First-principles data

r2SCAN+rVV10 gives AuCu3Sn4 [C2, no. 5] ((001)-plane biaxial strain: +1%, cell clamped out of plane) an average DOS within approximately ±0.4 eV of the Fermi level of 0.320 states/eV per atom.
LDA gives Ti3Ni4 [R-3, no. 148] (applied [11-20]–[1-100] shear of +3.38%) an average DOS within approximately ±0.4 eV of the Fermi level of 0.902 states/eV per atom.
AM05 predicts that SnGePb12 [R3m] has an average DOS within approximately ±0.4 eV of the Fermi level of 0.303 states/eV per atom.
vdW-DF-C09 predicts that Hf3C2N [C2/m, no. 12] has an average DOS within approximately ±0.4 eV of the Fermi level of 0.193 states/eV per atom.
PW91 predicts that CoMn [P-3m1] (remark: doubtful) has an average DOS within approximately ±0.4 eV of the Fermi level of 1.478 states/eV per atom, a spin polarization P close to the Fermi level of 2.15 % and a maximum local spin moment of 0.622 μ_B.
PBE predicts that WMoAl10 [P312, no. 149] (at 4 GPa) has an average DOS within approximately ±0.4 eV of the Fermi level of 0.186 states/eV per atom.
PBEsol gives SrHfCu8Ge2 [Cmmm, no. 65] (biaxially strained by -1.6% in the (010) plane) an average DOS within approximately ±0.4 eV of the Fermi level of 0.416 states/eV per atom and an average in-plane stress (tensile positive) of -3.957 GPa.
PBE predicts that Zr4Ti2NbN7 [R-3m] (-0.5% biaxial strain in the (0001) plane) has an average DOS within approximately ±0.4 eV of the Fermi level of 0.393 states/eV per atom, a strain energy Es of 0.732 meV per atom and an average in-plane stress (tensile positive) of -2.152 GPa.